Crystal & Symmetry & System & Method & Remark & Result \\
\hline
HfZrO4 & Pc & C on O's site next to Si on Hf's site, polar orthorhombic phase, Hf and Zr in alternate (001) planes, charge +4, at a 4-fold site of O, C1 symmetry, local vibrational mode: the highest of 5, an asymmetric O-C-Si stretch & r2SCAN & its lab check passed, but had no case like this & isotope shift of the harmonic wavenumber (¹³C in place of ¹²C at the defect's C) -34.9 cm-1; isotope shift of the harmonic wavenumber (³⁰Si in place of ²⁸Si at the defect's Si) -1.0 cm-1; isotope shift of the harmonic wavenumber (¹⁸O in place of ¹⁶O at an O 1.28 Å from the defect's C) -16.8 cm-1 \\
zinc-blende indium phosphide & F$\bar{4}$3m, #216 & nitrogen at the phosphorus position complexed with the phosphorus vacancy (N$_{P}$–V$_{P}$), charge +3, Cs symmetry, local vibrational mode: the highest of 3, mainly a stretch of In-N & r2SCAN & - & isotope shift of the harmonic wavenumber (¹⁵N in place of ¹⁴N at the defect's N) -16.0 cm-1 \\
zinc-blende Si$_{0.5}$Ge$_{0.5}$ & - & boron at the germanium position complexed with a hydrogen interstitial (B$_{Ge}$–H$_{i}$), an ordered alloy, charge 0, C3v symmetry, local vibrational mode: the 3rd highest of 6 & r2SCAN & - & isotope shift of the harmonic wavenumber (¹⁰B in place of ¹¹B at the defect's B) 20.1 cm-1 \\
bixbyite indium oxide & Ia$\bar{3}$, #206 & nitrogen interstitial (N$_{i}$), charge +3, C2 symmetry, local vibrational mode: the 3rd highest of 3 & r2SCAN & its lab check passed, but had no case like this & isotope shift of the harmonic wavenumber (¹⁵N in place of ¹⁴N at the defect's N) -4.2 cm-1 \\
baddeleyite (zirconia) & - & carbon interstitial (C$_{i}$), charge +2, C1 symmetry, local vibrational mode: the 3rd highest of 3 & r2SCAN & its lab check passed, but had no case like this; may lie within the host's longitudinal optical band & isotope shift of the harmonic wavenumber (¹³C in place of ¹²C at the defect's C) -3.8 cm-1 \\
4H-silicon carbide & - & carbon-on-silicon antisite complexed with magnesium at the silicon position (C$_{Si}$–Mg$_{Si}$), 4H polytype, charge 0, C1 but nearly Cs symmetry, local vibrational mode: the highest of 4, mainly a stretch of C-C & r2SCAN & the ground state's spin is unsure & isotope shift of the harmonic wavenumber (¹³C in place of ¹²C at the defect's C) -25.2 cm-1; isotope shift of the harmonic wavenumber (¹³C in place of ¹²C at a C 1.42 Å from the defect's C) -19.9 cm-1 \\
HfO2 & Pca21 & Si on Hf's site next to interstitial H, charge -1, C1 symmetry, local vibrational mode: the 6th highest of 6, mainly a stretch of O-Si & r2SCAN & its lab check passed, but had no case like this; may lie within the host's longitudinal optical band & isotope shift of the harmonic wavenumber (³⁰Si in place of ²⁸Si at the defect's Si) -8.6 cm-1; isotope shift of the harmonic wavenumber (¹⁸O in place of ¹⁶O at an O 1.67 Å from the defect's Si) -25.1 cm-1 \\
wurtzite gallium nitride & P6$_{3}$mc, #186 & hydrogen interstitial complexed with a native nitrogen interstitial (H$_{i}$–N$_{i}$), charge 0, C1 symmetry, local vibrational mode: the 4th highest of 8, mainly a stretch of N-N & r2SCAN & - & isotope shift of the harmonic wavenumber (¹⁵N in place of ¹⁴N at the defect's N) -17.9 cm-1; isotope shift of the harmonic wavenumber (¹⁵N in place of ¹⁴N at an N 1.02 Å from the defect's H) -17.7 cm-1 \\
corundum (alumina) & - & carbon at the oxygen position (C$_{O}$), charge 0, C2 symmetry, local vibrational mode: the only one & r2SCAN & its lab check passed, but had no case like this; may lie within the host's longitudinal optical band & isotope shift of the harmonic wavenumber (¹³C in place of ¹²C at the defect's C) -23.9 cm-1 \\
alpha-quartz silica & P3$_{2}$21, #154 & boron at the silicon position complexed with a lithium interstitial (B$_{Si}$–Li$_{i}$), charge 0, C1 but nearly C2 symmetry, local vibrational mode: the 3rd highest of 4, in a phonon gap & r2SCAN & its lab check passed, but had no case like this & isotope shift of the harmonic wavenumber (¹⁰B in place of ¹¹B at the defect's B) 20.8 cm-1 \\
InGaZnO$_{4}$ (IGZO) & P2/m, #10 & nitrogen at the oxygen position complexed with silicon at the gallium position (N$_{O}$–Si$_{Ga}$), Ga and Zn ordered in rows, charge 0, C1 symmetry, local vibrational mode: the 2nd highest of 4, mainly a stretch of O-Si & r2SCAN & its lab check passed, but had no case like this & isotope shift of the harmonic wavenumber (³⁰Si in place of ²⁸Si at the defect's Si) -9.0 cm-1; isotope shift of the harmonic wavenumber (¹⁵N in place of ¹⁴N at the defect's N) -1.3 cm-1; isotope shift of the harmonic wavenumber (¹⁸O in place of ¹⁶O at an O 1.66 Å from the defect's Si) -22.1 cm-1 \\
bixbyite yttrium oxide & - & silicon at the yttrium position complexed with the yttrium vacancy (Si$_{Y}$–V$_{Y}$), charge -2, C1 symmetry, local vibrational mode: the highest of 4, mainly a stretch of O-Si & r2SCAN & its lab check passed, but had no case like this & isotope shift of the harmonic wavenumber (³⁰Si in place of ²⁸Si at the defect's Si) -12.7 cm-1; isotope shift of the harmonic wavenumber (¹⁸O in place of ¹⁶O at an O 1.64 Å from the defect's Si) -23.6 cm-1 \\